Relaxed structures from a DFT study of Mn on B's site in free-standing monolayer h-BN

They can include metastable forms and reference structures, such as a clean host or a free molecule. Learned potentials proposed many of the starting structures, and made any amorphous part.

A slab (B80MnN81, charge +2), relaxed in r2SCAN+rVV10:
162
Lattice="22.4948 0 0 -11.2474 19.4811 0 0 0 16" pbc="T T F"
N 9.998 5.772 7.238
N 12.497 5.772 7.241
B 11.247 6.493 7.232
N 11.247 7.936 7.24
B 10.001 0.002 7.304
B 12.494 0.002 7.31
N 9.998 1.444 7.289
N 12.497 1.444 7.295
B 8.753 2.168 7.319
B 11.247 2.167 7.273
B 13.742 2.168 7.329
N 8.749 3.608 7.292
N 11.247 3.608 7.252
N 13.746 3.608 7.302
B 7.504 4.332 7.328
B 9.999 4.331 7.254
B 12.496 4.331 7.259
B 14.99 4.332 7.339
N 7.5 5.772 7.293
N 14.995 5.772 7.303
B 6.254 6.496 7.321
B 8.75 6.494 7.255
B 13.745 6.494 7.26
B 16.241 6.496 7.33
N 3.752 7.939 7.347
N 6.25 7.936 7.292
N 8.749 7.936 7.253
N 13.746 7.936 7.256
N 16.245 7.936 7.298
B -2.503 8.661 7.349
B 2.503 8.661 7.347
B 5.003 8.66 7.308
B 7.5 8.657 7.275
B 9.998 8.656 7.258
B 12.497 8.656 7.259
B 14.995 8.657 7.277
B 17.492 8.66 7.312
N -5 10.101 7.298
N -2.5 10.101 7.307
N 0 10.1 7.313
N 2.5 10.101 7.307
N 5 10.101 7.298
N 7.499 10.1 7.297
N 9.998 10.1 7.301
N 12.497 10.1 7.3
N 14.996 10.1 7.296
B -3.75 10.822 7.299
B -1.251 10.823 7.298
B 1.251 10.823 7.299
B 3.75 10.822 7.302
B 6.249 10.819 7.313
B 8.748 10.816 7.329
B 11.247 10.816 7.337
B 13.747 10.816 7.327
B 16.246 10.819 7.31
N -6.248 12.262 7.348
N -3.75 12.265 7.304
N -1.25 12.265 7.281
N 1.25 12.265 7.284
N 3.75 12.265 7.31
B -4.998 12.982 7.344
B -2.5 12.986 7.295
B 0 12.987 7.28
B 2.5 12.986 7.301
N -2.501 14.431 7.308
N 0 14.431 7.282
N 2.501 14.431 7.316
B -1.249 15.152 7.294
B 1.249 15.152 7.3
N -1.25 16.595 7.302
N 1.25 16.595 7.308
B -2.495 17.318 7.34
B 0 17.318 7.298
N -2.496 18.76 7.341
N 0 18.76 7.294
B 7.511 0.003 7.404
B 14.983 0.003 7.419
N 7.501 1.445 7.39
N 14.993 1.445 7.405
N 6.253 3.61 7.416
N 16.242 3.61 7.43
N 5.002 5.774 7.394
N 17.492 5.774 7.405
B 3.759 6.503 7.41
B 18.736 6.503 7.418
N -3.752 7.939 7.352
N -1.251 7.937 7.397
N 1.251 7.937 7.395
B 0 8.662 7.367
N 6.248 12.262 7.354
N 8.748 12.262 7.404
N 11.247 12.261 7.428
N 13.747 12.262 7.401
B 4.998 12.982 7.353
B 7.495 12.974 7.419
B 15 12.974 7.413
N -4.999 14.429 7.39
N 4.999 14.429 7.402
B -3.746 15.15 7.36
B 3.746 15.15 7.372
N -3.748 16.595 7.387
N 3.748 16.595 7.401
B 2.495 17.318 7.352
N 2.496 18.761 7.353
B 6.262 2.172 7.462
B 16.232 2.172 7.477
B 5.012 4.337 7.464
B 17.483 4.337 7.477
N -2.506 5.782 7.508
N 2.506 5.782 7.502
B -1.256 6.506 7.489
B 1.256 6.506 7.486
B 9.997 12.971 7.475
B 12.498 12.971 7.473
N -7.493 14.419 7.503
N 7.493 14.419 7.51
B -6.241 15.14 7.483
B 6.241 15.14 7.493
B -4.985 17.316 7.479
B 4.985 17.316 7.493
N -4.987 18.76 7.496
N 4.987 18.76 7.511
B 5.035 0.006 7.613
B 17.46 0.007 7.625
N 5.008 1.447 7.591
N 17.486 1.447 7.604
N 3.758 3.614 7.593
N 18.737 3.614 7.604
B 2.523 4.357 7.617
B 19.971 4.357 7.624
N 0 5.779 7.56
N 9.997 14.42 7.603
N 12.499 14.42 7.601
B 8.736 15.117 7.624
B 13.759 15.117 7.62
N -6.242 16.591 7.553
N 6.242 16.591 7.564
B 3.775 2.179 7.683
B 18.72 2.179 7.692
B 0 4.36 7.703
B 11.248 15.122 7.69
B -7.471 17.301 7.699
B 7.471 17.301 7.706
N -1.264 3.639 7.764
N 1.265 3.639 7.761
N -8.728 16.566 7.761
N 8.728 16.566 7.764
N -7.463 18.756 7.757
N 7.464 18.756 7.765
B 2.588 0.011 7.949
N 2.516 1.452 7.887
N 19.979 1.452 7.891
N 11.248 16.576 7.891
B 19.907 0.011 7.953
B 1.304 2.235 7.95
B 21.191 2.235 7.953
B 9.964 17.234 7.953
B 12.532 17.234 7.952
N 0.001 1.601 8.214
N -9.859 18.68 8.215
N 9.861 18.68 8.214
Mn 0.001 0 8.768

A slab (B80MnN81, charge +2, net moment 2 μB), relaxed in r2SCAN+rVV10:
162
Lattice="22.4948 0 0 -11.2474 19.4811 0 0 0 16" pbc="T T F"
B 9.999 0.001 7.226
B 12.496 0.001 7.226
N 9.998 1.444 7.227
N 12.497 1.444 7.227
B 11.248 2.165 7.22
N 8.749 3.608 7.244
N 11.248 3.608 7.217
N 13.746 3.608 7.244
B 9.999 4.33 7.222
B 12.497 4.33 7.222
N 7.499 5.772 7.245
N 9.998 5.772 7.216
N 12.497 5.772 7.216
N 14.996 5.772 7.244
B 8.749 6.494 7.223
B 11.248 6.494 7.213
B 13.746 6.494 7.223
N -3.75 7.937 7.246
N 3.751 7.937 7.247
N 6.249 7.936 7.229
N 8.749 7.936 7.219
N 11.248 7.936 7.217
N 13.747 7.936 7.219
N 16.246 7.936 7.228
B -5 8.659 7.226
B -2.5 8.659 7.237
B 0 8.659 7.244
B 2.501 8.659 7.237
B 5 8.659 7.227
B 7.499 8.658 7.223
B 9.998 8.657 7.224
B 12.497 8.657 7.224
B 14.996 8.658 7.222
N -4.999 10.101 7.213
N -2.5 10.101 7.207
N 0 10.101 7.207
N 2.5 10.101 7.208
N 4.999 10.101 7.214
N 7.499 10.101 7.23
N 9.998 10.1 7.247
N 12.497 10.1 7.247
N 14.996 10.101 7.229
B -6.249 10.821 7.227
B -3.749 10.822 7.207
B -1.25 10.823 7.199
B 1.25 10.823 7.199
B 3.75 10.822 7.207
B 6.249 10.821 7.228
N -6.248 12.264 7.248
N -3.749 12.266 7.208
N -1.25 12.266 7.188
N 1.25 12.266 7.189
N 3.75 12.266 7.209
N 6.249 12.264 7.249
B -4.998 12.986 7.238
B -2.499 12.987 7.199
B 0 12.987 7.186
B 2.5 12.987 7.2
B 4.999 12.986 7.239
N -2.5 14.43 7.208
N 0 14.43 7.189
N 2.5 14.43 7.208
B -3.748 15.151 7.245
B -1.249 15.152 7.199
B 1.25 15.152 7.199
B 3.748 15.151 7.246
N -1.25 16.595 7.208
N 1.25 16.595 7.208
B -2.498 17.317 7.237
B 0 17.317 7.206
B 2.498 17.317 7.238
N -2.498 18.76 7.246
N 0 18.76 7.213
N 2.498 18.76 7.247
B 7.505 0.002 7.296
B 14.99 0.002 7.297
N 7.5 1.444 7.297
N 14.995 1.444 7.297
B 8.75 2.166 7.253
B 13.745 2.166 7.253
N 6.251 3.609 7.326
N 16.244 3.609 7.325
B 7.501 4.331 7.267
B 14.994 4.331 7.267
N 5.001 5.772 7.297
N 17.494 5.772 7.297
B -3.754 6.498 7.296
B -1.252 6.499 7.335
B 1.252 6.499 7.335
B 3.754 6.498 7.296
B 6.251 6.495 7.253
B 16.244 6.495 7.253
N -1.25 7.937 7.265
N 1.25 7.937 7.266
B 8.748 10.82 7.256
B 11.248 10.819 7.271
B 13.747 10.82 7.255
N 8.749 12.264 7.301
N 11.248 12.263 7.329
N 13.747 12.264 7.3
B -7.497 12.981 7.299
B 7.497 12.981 7.299
N -4.999 14.43 7.267
N 4.999 14.43 7.268
B -6.245 15.147 7.337
B 6.245 15.147 7.338
N -3.749 16.595 7.266
N 3.749 16.595 7.267
B -4.993 17.316 7.337
B 4.993 17.316 7.337
B 6.256 2.168 7.355
B 16.24 2.168 7.355
B 5.006 4.333 7.355
B 17.489 4.333 7.355
N -2.503 5.777 7.355
N 0 5.776 7.39
N 2.503 5.777 7.355
B 9.998 12.979 7.359
B 12.497 12.979 7.359
N -7.496 14.425 7.358
N 7.496 14.425 7.358
N -6.245 16.593 7.392
N 6.245 16.593 7.393
N -4.993 18.76 7.356
N 4.993 18.76 7.356
B 5.02 0.004 7.458
B 17.475 0.004 7.458
N 5.004 1.445 7.455
N 17.492 1.445 7.455
B 3.766 2.174 7.54
B 18.729 2.174 7.54
N 3.754 3.61 7.455
N 18.741 3.61 7.454
B 0 4.348 7.519
B 2.513 4.345 7.457
B 19.982 4.345 7.456
N 9.998 14.425 7.458
N 12.497 14.425 7.458
B 8.741 15.132 7.46
B 11.248 15.133 7.543
B 13.754 15.132 7.46
B -7.482 17.307 7.521
B 7.482 17.307 7.522
N -1.258 3.628 7.575
N 1.258 3.628 7.575
N -8.735 16.577 7.578
N 8.735 16.577 7.578
N -7.476 18.757 7.577
N 7.477 18.757 7.577
N 2.51 1.449 7.731
N 19.985 1.449 7.731
N 11.248 16.583 7.733
B 2.56 0.006 7.78
B 19.935 0.006 7.779
B 1.286 2.214 7.779
B 21.209 2.214 7.779
B 9.973 17.26 7.78
B 12.522 17.26 7.78
N 0 1.586 8.063
N -9.873 18.688 8.064
N 9.874 18.688 8.064
Mn 0 0 8.814

A slab (B80MnN81, net moment 4 μB), relaxed in r2SCAN+rVV10:
162
Lattice="22.4948 0 0 -11.2474 19.4811 0 0 0 16" pbc="T T F"
N 1.246 12.263 7.049
N 3.746 12.263 7.044
B 2.496 12.985 7.039
N -0.004 14.428 7.048
N 2.495 14.428 7.037
B 1.246 15.15 7.039
N 1.246 16.593 7.043
B 7.504 0.002 7.14
B 10 0.001 7.075
B 12.497 0 7.091
N 7.503 1.445 7.134
N 10.001 1.444 7.085
N 12.501 1.444 7.119
B 8.752 2.167 7.104
B 11.252 2.166 7.107
N 8.753 3.61 7.107
N 11.252 3.609 7.13
B 7.504 4.332 7.12
B 10.003 4.331 7.12
N 5.003 5.775 7.134
N 7.503 5.775 7.107
N 10.002 5.774 7.134
B 3.754 6.498 7.141
B 6.253 6.496 7.104
B 8.753 6.497 7.12
N 1.249 7.935 7.148
N 3.751 7.939 7.092
N 6.252 7.939 7.086
N 8.752 7.94 7.13
B 2.498 8.657 7.097
B 5.001 8.659 7.076
B 7.502 8.661 7.108
N -0.003 10.098 7.113
N 2.497 10.099 7.063
N 4.999 10.101 7.062
N 7.501 10.104 7.119
B -1.253 10.82 7.131
B 1.247 10.82 7.072
B 3.748 10.821 7.052
B 6.249 10.822 7.091
N -1.254 12.263 7.102
N 6.247 12.263 7.104
B -2.503 12.986 7.13
B -0.004 12.985 7.064
B 4.996 12.985 7.076
N -2.504 14.429 7.112
N 4.994 14.426 7.095
B 3.745 15.149 7.071
B -1.253 15.15 7.071
N -3.751 16.595 7.147
N -1.253 16.594 7.062
N 3.743 16.592 7.095
B -2.501 17.316 7.096
B -0.002 17.316 7.051
B 2.496 17.315 7.075
N -2.497 18.76 7.091
N 0 18.759 7.061
N 2.497 18.759 7.104
B 14.992 -0.001 7.185
N 15 1.442 7.229
B 6.255 2.169 7.196
B 13.751 2.164 7.183
N 6.255 3.611 7.163
N 13.751 3.607 7.211
B 5.006 4.333 7.196
B 12.502 4.33 7.177
N 2.505 5.78 7.211
N 12.501 5.773 7.199
B 1.25 6.493 7.221
B 11.251 6.496 7.175
B 13.75 6.494 7.242
N -1.251 7.933 7.219
N 11.25 7.939 7.199
B -2.501 8.655 7.222
B -0.002 8.655 7.158
B 10.001 8.661 7.177
B 12.499 8.661 7.242
N -5 10.1 7.244
N -2.502 10.099 7.181
N 9.999 10.104 7.211
B -3.751 10.821 7.202
B 8.75 10.826 7.183
N -3.752 12.265 7.181
N 8.749 12.269 7.228
B -5.002 12.987 7.222
B 7.495 12.984 7.184
N -5.002 14.431 7.218
N 7.49 14.422 7.234
B 6.242 15.146 7.188
B -3.753 15.151 7.157
B -4.999 17.317 7.221
B 4.991 17.313 7.188
N -4.99 18.761 7.211
N 4.988 18.756 7.235
B 5.019 0.005 7.326
N 5.01 1.449 7.31
B 16.251 2.16 7.338
N 3.76 3.614 7.309
N 16.249 3.604 7.342
B 2.514 4.344 7.327
B 15.001 4.327 7.274
N 0.001 5.771 7.313
N 14.999 5.77 7.275
N 17.499 5.766 7.339
B -3.748 6.49 7.321
B -1.25 6.491 7.295
B 16.249 6.49 7.298
N -3.749 7.933 7.268
N 13.748 7.937 7.255
N 16.247 7.934 7.281
B -4.999 8.656 7.265
B 14.998 8.658 7.272
N 12.497 10.104 7.275
N 14.995 10.103 7.281
B -6.25 10.823 7.264
B 11.247 10.827 7.273
B 13.745 10.827 7.297
N -6.251 12.267 7.268
N 11.246 12.27 7.34
N 13.743 12.271 7.338
B -7.501 12.99 7.32
B 9.996 12.993 7.336
B -6.251 15.153 7.295
N -6.249 16.596 7.312
N 6.235 16.587 7.252
B 3.764 2.173 7.423
B 17.501 4.32 7.39
N -2.499 5.768 7.356
B 12.492 12.995 7.388
N -7.501 14.433 7.355
N 9.993 14.432 7.449
B 8.732 15.138 7.396
B 6.229 19.474 7.399
N 17.496 1.438 7.453
N 1.271 3.636 7.483
N 18.749 3.597 7.495
B -2.5 4.327 7.472
B 0.004 4.335 7.46
N 12.49 14.438 7.492
B -8.75 15.152 7.47
N 8.713 16.564 7.54
B -7.491 17.317 7.459
B 7.472 17.301 7.451
N 7.454 18.745 7.542
N -7.463 18.764 7.482
B 18.752 2.149 7.592
N -1.25 3.613 7.57
B 11.237 15.164 7.589
N -8.743 16.591 7.567
B 2.568 0.008 7.75
N 2.53 1.461 7.673
N 19.991 1.424 7.838
B -1.255 2.186 7.84
B 1.291 2.221 7.753
N 11.229 16.599 7.834
B -9.982 17.301 7.835
B 9.915 17.273 7.918
B 8.67 19.43 7.921
N 0.047 1.611 8.102
N -9.83 18.716 8.095
N 9.76 18.621 8.348
Mn 0.039 0.021 8.963

A slab (B80MnN81, net moment 2 μB), relaxed in r2SCAN+rVV10:
162
Lattice="22.4948 0 0 -11.2474 19.4811 0 0 0 16" pbc="T T F"
B -1.25 10.823 7.148
B 1.25 10.823 7.149
N -1.25 12.266 7.135
N 1.25 12.266 7.136
B -2.499 12.987 7.149
B 0 12.987 7.134
B 2.5 12.987 7.15
N 0 14.43 7.137
B 9.999 0.001 7.204
B 12.496 0.001 7.205
N 9.998 1.444 7.214
N 12.498 1.443 7.215
B 8.748 2.165 7.244
B 11.248 2.165 7.212
B 13.747 2.165 7.245
N 8.748 3.608 7.24
N 11.248 3.608 7.213
N 13.747 3.608 7.241
B 9.998 4.329 7.219
B 12.497 4.329 7.219
N 7.499 5.772 7.238
N 9.998 5.772 7.211
N 12.497 5.772 7.211
N 14.997 5.772 7.238
B 6.249 6.493 7.24
B 8.748 6.493 7.216
B 11.248 6.494 7.208
B 13.747 6.493 7.216
B 16.246 6.493 7.24
N -3.75 7.938 7.214
N -1.25 7.938 7.222
N 1.25 7.938 7.222
N 3.75 7.938 7.214
N 6.249 7.936 7.209
N 8.748 7.936 7.208
N 11.248 7.937 7.209
N 13.747 7.936 7.207
N 16.246 7.936 7.208
B -5 8.658 7.197
B -2.5 8.659 7.196
B 0 8.659 7.198
B 2.5 8.659 7.197
B 5 8.658 7.198
B 7.499 8.658 7.205
B 9.998 8.658 7.214
B 12.497 8.658 7.213
B 14.996 8.658 7.204
N -4.999 10.101 7.178
N -2.5 10.101 7.161
N 0 10.101 7.156
N 2.5 10.101 7.161
N 4.999 10.101 7.179
N 7.499 10.101 7.207
N 9.998 10.101 7.234
N 12.497 10.101 7.233
N 14.996 10.101 7.206
B -6.249 10.822 7.196
B -3.749 10.822 7.164
B 3.75 10.822 7.165
B 6.249 10.822 7.197
B 8.749 10.823 7.238
B 13.746 10.823 7.236
N -6.248 12.264 7.211
N -3.749 12.265 7.16
N 3.749 12.265 7.162
N 6.248 12.264 7.213
B -4.998 12.986 7.195
B 4.999 12.986 7.197
N -4.998 14.429 7.221
N -2.499 14.43 7.158
N 2.499 14.43 7.159
N 4.998 14.429 7.224
B -3.748 15.151 7.199
B -1.25 15.152 7.151
B 1.25 15.152 7.152
B 3.748 15.151 7.201
N -3.747 16.594 7.224
N -1.249 16.595 7.166
N 1.25 16.595 7.166
N 3.748 16.594 7.226
B -2.498 17.317 7.2
B 0 17.317 7.17
B 2.498 17.317 7.202
N -2.498 18.76 7.219
N 0 18.76 7.186
N 2.498 18.76 7.22
B 7.502 0 7.276
B 14.993 0 7.278
N 7.498 1.444 7.286
N 14.997 1.444 7.288
N 6.249 3.608 7.325
N 16.246 3.608 7.326
B 7.498 4.329 7.265
B 14.997 4.329 7.265
N -2.502 5.779 7.329
N 2.503 5.779 7.329
N 4.999 5.771 7.284
N 17.496 5.771 7.284
B -3.751 6.497 7.273
B -1.251 6.498 7.301
B 1.251 6.498 7.301
B 3.752 6.497 7.273
B 11.248 10.823 7.259
N 8.749 12.266 7.28
N 11.248 12.265 7.319
N 13.746 12.266 7.279
B -7.497 12.984 7.269
B 7.497 12.984 7.271
B 9.998 12.987 7.349
B 12.497 12.987 7.348
N -7.494 14.424 7.325
N 7.494 14.424 7.328
B -6.246 15.149 7.299
B 6.246 15.149 7.302
B -4.995 17.315 7.302
B 4.995 17.315 7.305
N -4.991 18.759 7.33
N 4.992 18.759 7.333
B 5.014 0 7.449
B 6.249 2.165 7.354
B 16.247 2.165 7.356
B 2.507 4.342 7.449
B 5 4.329 7.353
B 17.496 4.328 7.354
N 0 5.779 7.359
B -8.741 15.139 7.446
B 8.741 15.139 7.448
N -6.242 16.591 7.357
N 6.242 16.591 7.361
B 17.481 0 7.452
N 5.002 1.444 7.46
N 17.494 1.444 7.462
N 3.752 3.609 7.459
N 18.743 3.609 7.46
B -2.507 4.342 7.45
B 0 4.345 7.509
N 9.998 14.427 7.456
N 12.497 14.427 7.455
B -7.485 17.309 7.506
B 7.485 17.308 7.51
B 3.751 2.166 7.562
B 18.744 2.165 7.564
N -1.259 3.635 7.575
N 1.26 3.635 7.574
B 11.248 15.149 7.559
N -8.73 16.573 7.571
N 8.73 16.573 7.574
N -7.47 18.754 7.573
N 7.47 18.754 7.576
N 2.509 1.448 7.777
N 19.987 1.448 7.779
B -1.267 2.215 7.831
B 1.268 2.215 7.83
N 11.247 16.584 7.775
B -9.963 17.276 7.827
B 9.963 17.276 7.829
B -8.696 19.471 7.828
B 8.696 19.471 7.831
N 0 1.612 8.129
N -9.851 18.675 8.125
N 9.851 18.674 8.129
Mn 0.001 -0.001 8.866

A slab (B80MnN81, charge +1, net moment 3 μB), relaxed in r2SCAN+rVV10:
162
Lattice="22.4948 0 0 -11.2474 19.4811 0 0 0 16" pbc="T T F"
B 10 0.002 7.239
B 12.495 0.002 7.238
N 9.998 1.444 7.236
N 12.497 1.444 7.236
B 11.248 2.167 7.234
N 11.248 3.608 7.24
B 0 17.317 7.245
N 0 18.76 7.233
B 7.507 0.002 7.291
B 14.989 0.002 7.29
N 7.5 1.444 7.289
N 14.996 1.444 7.289
B 6.257 2.169 7.341
B 8.752 2.167 7.257
B 13.743 2.167 7.258
B 16.238 2.169 7.341
N 6.251 3.609 7.323
N 8.749 3.608 7.259
N 13.746 3.608 7.26
N 16.244 3.609 7.326
B 7.503 4.332 7.284
B 9.999 4.331 7.25
B 12.496 4.331 7.251
B 14.992 4.332 7.286
N 5.001 5.773 7.321
N 7.5 5.772 7.28
N 9.998 5.772 7.261
N 12.497 5.772 7.262
N 14.995 5.772 7.284
N 17.494 5.773 7.325
B 3.756 6.5 7.33
B 6.253 6.496 7.294
B 8.75 6.494 7.272
B 11.248 6.493 7.265
B 13.745 6.494 7.274
B 16.242 6.496 7.297
B 18.739 6.5 7.332
N -3.751 7.938 7.308
N -1.25 7.938 7.325
N 1.251 7.938 7.324
N 3.751 7.938 7.305
N 6.25 7.936 7.288
N 8.749 7.936 7.28
N 11.248 7.936 7.279
N 13.746 7.936 7.282
N 16.245 7.937 7.291
B -5.002 8.659 7.295
B -2.501 8.661 7.307
B 0 8.661 7.315
B 2.502 8.661 7.306
B 5.002 8.659 7.292
B 7.5 8.657 7.285
B 9.998 8.656 7.286
B 12.497 8.656 7.287
B 14.995 8.657 7.288
N -4.999 10.101 7.29
N -2.5 10.101 7.293
N 0 10.101 7.296
N 2.5 10.101 7.292
N 5 10.101 7.288
N 7.499 10.1 7.293
N 9.998 10.099 7.303
N 12.497 10.099 7.303
N 14.996 10.1 7.295
B -3.75 10.822 7.29
B -1.25 10.824 7.291
B 1.25 10.824 7.291
B 3.75 10.822 7.289
B 6.249 10.819 7.293
B 8.749 10.818 7.308
B 11.248 10.816 7.318
B 13.746 10.818 7.309
B 16.246 10.82 7.296
N -6.248 12.263 7.307
N -3.749 12.265 7.291
N -1.25 12.266 7.286
N 1.25 12.266 7.285
N 3.75 12.265 7.289
N 6.249 12.263 7.304
N 8.749 12.263 7.335
N 13.746 12.263 7.337
B -4.998 12.984 7.302
B -2.499 12.987 7.286
B 0 12.987 7.281
B 2.499 12.987 7.284
B 4.998 12.984 7.299
B 7.496 12.978 7.332
B 14.999 12.978 7.335
N -4.998 14.429 7.311
N -2.499 14.43 7.281
N 0 14.431 7.271
N 2.5 14.43 7.278
N 4.999 14.429 7.308
B -3.746 15.15 7.293
B -1.249 15.152 7.268
B 1.249 15.152 7.267
B 3.747 15.15 7.29
N -3.748 16.595 7.292
N -1.249 16.595 7.255
N 1.25 16.595 7.254
N 3.749 16.595 7.289
B -4.991 17.315 7.337
B -2.496 17.317 7.265
B 2.497 17.317 7.263
B 4.991 17.315 7.335
N -4.993 18.76 7.341
N -2.498 18.76 7.257
N 2.498 18.76 7.256
N 4.993 18.76 7.34
B 5.021 0.004 7.43
B 17.474 0.004 7.429
N 5.003 1.445 7.427
N 17.492 1.445 7.427
N 3.753 3.61 7.437
N 18.742 3.61 7.439
B 2.515 4.346 7.446
B 5.008 4.334 7.355
B 17.487 4.334 7.358
B 19.98 4.346 7.448
N -2.503 5.777 7.373
N 0 5.776 7.403
N 2.503 5.777 7.37
B -1.253 6.501 7.366
B 1.253 6.501 7.365
N 11.248 12.262 7.356
B 9.998 12.977 7.376
B 12.497 12.976 7.377
N -7.496 14.425 7.37
N 7.496 14.425 7.367
N 9.998 14.425 7.45
B -6.244 15.145 7.354
B 6.244 15.145 7.35
B 8.741 15.13 7.448
B 13.754 15.13 7.45
N -6.245 16.593 7.386
N 6.245 16.593 7.383
B 3.767 2.174 7.51
B 18.728 2.174 7.51
N 1.258 3.627 7.549
B 0 4.349 7.505
N 12.497 14.425 7.451
B 11.248 15.132 7.524
N -8.735 16.578 7.548
N 8.735 16.578 7.546
B -7.481 17.307 7.496
B 7.481 17.307 7.494
N -7.477 18.757 7.543
N 7.477 18.757 7.541
N -1.258 3.627 7.55
B 2.561 0.007 7.74
B 19.934 0.007 7.739
N 2.509 1.448 7.693
N 19.986 1.448 7.693
B 1.286 2.213 7.741
B 21.209 2.213 7.742
N 11.248 16.585 7.698
B 9.973 17.261 7.742
B 12.522 17.261 7.743
N 0 1.585 8.022
N -9.873 18.689 8.024
N 9.873 18.689 8.022
Mn -0.001 -0.001 8.767

A slab (B80MnN81, charge +1, net moment 3 μB), relaxed in HSE06:
162
Lattice="22.4557 0 0 -11.2278 19.4472 0 0 0 16" pbc="T T F"
B 9.982 0.002 7.233
B 12.473 0.002 7.233
N 9.981 1.442 7.232
N 12.475 1.442 7.231
B 11.228 2.163 7.223
N 8.734 3.602 7.241
N 11.228 3.602 7.215
N 13.722 3.602 7.24
B 9.982 4.323 7.217
B 12.474 4.323 7.217
N 7.486 5.762 7.237
N 9.981 5.762 7.207
N 12.475 5.762 7.207
N 14.969 5.762 7.236
B 6.242 6.484 7.246
B 8.735 6.483 7.213
B 11.228 6.482 7.202
B 13.721 6.483 7.213
B 16.214 6.484 7.246
N -3.744 7.923 7.245
N 3.744 7.923 7.245
N 6.239 7.922 7.222
N 8.733 7.922 7.208
N 11.228 7.922 7.204
N 13.722 7.922 7.208
N 16.217 7.922 7.222
B -4.993 8.644 7.224
B -2.497 8.645 7.239
B 0 8.645 7.247
B 2.497 8.645 7.239
B 4.993 8.644 7.224
B 7.487 8.642 7.214
B 9.981 8.641 7.211
B 12.475 8.641 7.211
B 14.969 8.642 7.214
N -4.991 10.083 7.213
N -2.496 10.083 7.212
N 0 10.083 7.213
N 2.496 10.083 7.212
N 4.991 10.083 7.213
N 7.486 10.083 7.221
N 9.981 10.083 7.234
N 12.475 10.083 7.234
N 14.97 10.083 7.222
B -6.238 10.801 7.224
B -3.743 10.804 7.21
B -1.248 10.804 7.205
B 1.248 10.804 7.205
B 3.743 10.804 7.21
B 6.238 10.801 7.223
B 8.733 10.8 7.245
B 13.722 10.8 7.245
N -6.238 12.243 7.246
N -3.743 12.244 7.213
N -1.248 12.244 7.197
N 1.248 12.244 7.196
N 3.743 12.244 7.212
N 6.238 12.243 7.245
B -4.989 12.962 7.24
B -2.495 12.964 7.206
B 0 12.965 7.195
B 2.495 12.964 7.206
B 4.989 12.962 7.239
N -2.496 14.406 7.216
N 0 14.406 7.199
N 2.496 14.406 7.216
B -1.247 15.126 7.209
B 1.247 15.126 7.209
B 3.741 15.124 7.249
N -1.248 16.567 7.218
N 1.248 16.567 7.218
B -2.492 17.287 7.245
B 0 17.287 7.217
B 2.492 17.287 7.244
N 0 18.728 7.222
B 7.493 0.002 7.298
B 14.963 0.002 7.297
N 7.486 1.442 7.296
N 14.969 1.442 7.295
B 8.736 2.163 7.253
B 13.72 2.163 7.252
B 16.21 2.166 7.349
N 6.24 3.603 7.319
N 16.216 3.603 7.319
B 4.999 4.326 7.348
B 7.49 4.324 7.262
B 14.966 4.324 7.261
B 17.457 4.326 7.347
N -2.498 5.766 7.35
N 4.992 5.762 7.291
N 17.464 5.762 7.29
B -1.25 6.489 7.332
B 1.251 6.489 7.333
B 3.749 6.488 7.292
B 18.707 6.488 7.292
N -1.248 7.923 7.267
N 1.248 7.923 7.267
B 11.228 10.799 7.257
N 8.734 12.243 7.29
N 11.228 12.242 7.316
N 13.722 12.243 7.29
B 7.484 12.957 7.291
B 9.98 12.955 7.346
B 12.475 12.955 7.347
B 14.972 12.957 7.292
N -4.99 14.405 7.268
N 4.991 14.405 7.267
N 7.483 14.4 7.35
B -6.233 15.12 7.334
B -3.741 15.124 7.25
B 6.233 15.12 7.333
N -3.742 16.567 7.271
N 3.742 16.567 7.27
B -4.983 17.285 7.336
B 4.983 17.285 7.335
N -2.494 18.728 7.253
N 2.494 18.728 7.252
N 4.994 1.443 7.448
N 17.461 1.443 7.447
B 6.246 2.166 7.35
N 3.747 3.604 7.447
N 18.709 3.604 7.446
B 2.51 4.339 7.449
B 19.946 4.339 7.448
N 0 5.766 7.386
N 2.499 5.766 7.35
N -7.483 14.4 7.351
N 9.981 14.4 7.446
N 12.475 14.4 7.447
B 8.725 15.104 7.449
B 13.73 15.104 7.45
N -6.235 16.564 7.388
N 6.235 16.564 7.387
N -4.985 18.728 7.354
N 4.985 18.728 7.353
B 5.012 0.004 7.451
B 17.444 0.004 7.45
B 3.76 2.171 7.532
B 18.696 2.171 7.531
B 0 4.342 7.512
B 11.228 15.105 7.532
B -7.468 17.276 7.513
B 7.468 17.276 7.512
N -1.256 3.621 7.567
N 1.256 3.621 7.567
N -8.72 16.549 7.568
N 8.72 16.549 7.567
N -7.464 18.724 7.568
N 7.464 18.724 7.567
N 2.505 1.447 7.723
N 19.95 1.447 7.722
N 11.228 16.554 7.723
B 2.557 0.007 7.77
B 19.898 0.007 7.769
B 1.285 2.212 7.77
B 21.171 2.212 7.77
B 9.955 17.229 7.77
B 12.501 17.229 7.77
N 0 1.586 8.062
N -9.854 18.654 8.062
N 9.854 18.654 8.061
Mn 0 0 8.805
